Simulation summary

At the r2SCAN+rVV10 level, a surface O atom (bonded to Si, and to Si of the adsorbate; 0.1 Å above the adsorbate-free surface's top heavy atom) beside the adsorbed product of the step O-SiH2I* + H2O → O-SiH2(OH)* + HI (earlier: SiH2I2 binds at O-H and loses I as HI) on α-cristobalite SiO2(101) with 4.9 single silanols per nm² (coverage 0.61 per nm²) (remark: the product may have lower forms) shows a d_O-Si of 1.60 angstrom and an O(surface)-Si(adsorbate) bond distance of 1.62 angstrom.